{"compound": "cubic AlPt", "space_group": "P213", "system": "free-standing (100) slab, 0.73 nm thick,, ordered adsorption of 4.2 Cl atoms per nm² on the upper surface of a film 6 atomic layers thick, both surfaces ending in Al/Pt and cut 0.92 Å above the next Al/Pt layer, current flow at 300 K along the in-plane <100> direction that conducts better", "method": "PBEsol on rescaled r2SCAN geometries", "remark": "not checked against measurements", "width-normalised ballistic conductance for a chemical potential shift of -0.2 eV [G₀/nm]": 3.55, "width-normalised ballistic conductance for a chemical potential shift of -0.1 eV [G₀/nm]": 3.46, "width-normalised ballistic conductance for a chemical potential shift of +0.1 eV [G₀/nm]": 3.94, "width-normalised ballistic conductance for a chemical potential shift of +0.2 eV [G₀/nm]": 4.34}
{"compound": "orthorhombic TiSi (titanium monosilicide)", "space_group": "Pnma", "system": "free-standing (001) slab, 1.75 nm thick,, atomic layers: 28, termination: Si/Ti on both faces, cut 1.13 Å above the next Si/Ti layer, temperature: 300 K, transport direction: [100]", "method": "RPBE on rescaled r2SCAN geometries", "remark": "not checked against measurements", "width-normalised ballistic conductance for a chemical potential shift of -0.2 eV [G₀/nm]": 5.83, "width-normalised ballistic conductance for a chemical potential shift of -0.1 eV [G₀/nm]": 4.77, "width-normalised ballistic conductance for a chemical potential shift of +0.1 eV [G₀/nm]": 4.98, "width-normalised ballistic conductance for a chemical potential shift of +0.2 eV [G₀/nm]": 4.64}
{"compound": "cubic AlOs", "space_group": "Pm-3m", "system": "free-standing (110) slab, 1.48 nm thick,, 7 atomic layers thick, [001] transport direction, T = 300 K", "method": "PBEsol on rescaled r2SCAN geometries", "remark": "not checked against measurements", "ballistic conductance per unit width [G₀/nm]": 22.6, "Sharvin conductance per unit cross section GSh/A [×10¹⁵ S/m²]": 1.18, "(G_bal/A)/(G_bal/A)_bulk": 0.933, "conductivity normalised by its bulk value at the same constant τ": 0.702}
{"compound": "tetragonal HfAl3", "space_group": "I4/mmm", "system": "free-standing (112) slab, 0.7 nm thick,, D0₂₂ (tI8) phase, 3-atomic-layer film, temperature 300 K, current flowing along [1-10]", "method": "RPBE on rescaled r2SCAN geometries", "remark": "not checked against measurements", "ballistic conductance per unit width [G₀/nm]": 4.71, "Sharvin conductance per unit cross section GSh/A [×10¹⁵ S/m²]": 0.511, "(G_bal/A)/(G_bal/A)_bulk": 1.13, "conductivity normalised by its bulk value at the same constant τ": 0.533}
{"compound": "NbSi2", "space_group": "P6222", "system": "free-standing 0.79 nm thick (10-10) film, 11 atomic layers, both faces Si-terminated and cut 0.66 Å above the next Si layer, 300 K, current along [1-210]", "method": "RPBE on rescaled r2SCAN geometries", "remark": "not checked against measurements", "width-normalised ballistic conductance for a chemical potential shift of -0.2 eV [G₀/nm]": 3.84, "width-normalised ballistic conductance for a chemical potential shift of -0.1 eV [G₀/nm]": 3.36, "width-normalised ballistic conductance for a chemical potential shift of +0.1 eV [G₀/nm]": 2.19, "width-normalised ballistic conductance for a chemical potential shift of +0.2 eV [G₀/nm]": 2.16}
{"compound": "cubic TaC (tantalum(IV) carbide)", "space_group": "Fm-3m", "system": "free-standing (100) slab, 0.22 nm thick,, 1 monolayer, 300 K, transport along [001]", "method": "PBEsol on rescaled r2SCAN geometries", "remark": "not checked against measurements", "ballistic conductance per unit width [G₀/nm]": 2.40, "Sharvin conductance per unit cross section GSh/A [×10¹⁵ S/m²]": 0.837, "(G_bal/A)/(G_bal/A)_bulk": 0.880, "conductivity normalised by its bulk value at the same constant τ": 0.384, "ratio of majority-spin to total ballistic conductance [%]": 76}
{"compound": "TaN", "space_group": "P-6m2", "system": "free-standing 0.72 nm thick (0001) film, 5 atomic layers, both faces Ta-terminated, with 6.7 F atoms/nm² adsorbed in an ordered layer on the top face, 300 K, current along [1-100]", "method": "PBEsol on rescaled r2SCAN geometries", "remark": "not checked against measurements; functionals differ widely on its moments", "width-normalised ballistic conductance for a chemical potential shift of -0.2 eV [G₀/nm]": 6.20, "width-normalised ballistic conductance for a chemical potential shift of -0.1 eV [G₀/nm]": 5.45, "width-normalised ballistic conductance for a chemical potential shift of +0.1 eV [G₀/nm]": 3.94, "width-normalised ballistic conductance for a chemical potential shift of +0.2 eV [G₀/nm]": 3.38}
{"compound": "hexagonal Os (osmium)", "space_group": "P63/mmc", "system": "free-standing (0001) slab, 0.65 nm thick,, 3 layers of atoms, upper face decorated with ordered chlorine adatoms (7.7 nm⁻²), J ∥ [1-100], T = 300 K", "method": "PBEsol on rescaled r2SCAN geometries", "remark": "not checked against measurements; the adsorbed atoms are so close that they probably repel and overlap", "ballistic conductance per unit width [G₀/nm]": 10.4, "Sharvin conductance per unit cross section GSh/A [×10¹⁵ S/m²]": 1.25, "(G_bal/A)/(G_bal/A)_bulk": 1.10, "conductivity normalised by its bulk value at the same constant τ": 0.908, "ballistic conductance normalised by that of the bare film for the same transport direction": 0.848}
{"compound": "trigonal Al3Pd2", "space_group": "P-3m1", "system": "free-standing (11-20) slab, 0.42 nm thick,, 2 atomic layers thick, [1-100] transport direction, T = 300 K", "method": "PBEsol on rescaled r2SCAN geometries", "remark": "not checked against measurements", "ballistic conductance per unit width [G₀/nm]": 5.65, "Sharvin conductance per unit cross section GSh/A [×10¹⁵ S/m²]": 1.04, "(G_bal/A)/(G_bal/A)_bulk": 1.83, "conductivity normalised by its bulk value at the same constant τ": 1.16}
{"compound": "NbAs", "space_group": "I41md", "system": "free-standing 4.12 nm thick (001) film, 28 atomic layers, unlike faces with the top one Nb-terminated, 300 K, current along the more conductive in-plane <100> axis", "method": "PBEsol on rescaled r2SCAN geometries", "remark": "not checked against measurements", "ballistic conductance per unit width [G₀/nm]": 10.2, "Sharvin conductance per unit cross section GSh/A [×10¹⁵ S/m²]": 0.193, "(G_bal/A)/(G_bal/A)_bulk": 3.55, "conductivity normalised by its bulk value at the same constant τ": 2.59, "ratio of majority-spin to total ballistic conductance [%]": 51}
{"compound": "NbP", "space_group": "I41md", "system": "free-standing 0.67 nm thick (100) film, 4 atomic layers, with 2.6 Cl atoms/nm² adsorbed in an ordered layer on the top face, 300 K, current along [010]", "method": "RPBE on rescaled r2SCAN geometries", "remark": "not checked against measurements", "ballistic conductance per unit width [G₀/nm]": 3.28, "Sharvin conductance per unit cross section GSh/A [×10¹⁵ S/m²]": 0.378, "(G_bal/A)/(G_bal/A)_bulk": 6.09, "conductivity normalised by its bulk value at the same constant τ": 3.21, "ballistic conductance normalised by that of the bare film for the same transport direction": 0.803}
{"compound": "TiSi2", "space_group": "Cmcm", "system": "free-standing 1.58 nm thick (010) film, 11 atomic layers, both faces Si-terminated and cut 1.99 Å above the next Ti layer, 300 K, current along [001]", "method": "PBEsol on rescaled r2SCAN geometries", "remark": "not checked against measurements", "ballistic conductance per unit width [G₀/nm]": 10.8, "Sharvin conductance per unit cross section GSh/A [×10¹⁵ S/m²]": 0.532, "(G_bal/A)/(G_bal/A)_bulk": 1.39, "conductivity normalised by its bulk value at the same constant τ": 1.32}